We ran DD-RSH-CAM on the Cl_i defect in rhombohedral BaTiO3 (R3m, No. 160) (remark: the guest may have taken a host atom's site; this charge state isn't settled) and found that its nearest-neighbor Cl-Ti distance (charge state +1) is 2.38 angstrom and its nearest-neighbor Cl-Ti distance (charge state -1) is 2.39 angstrom.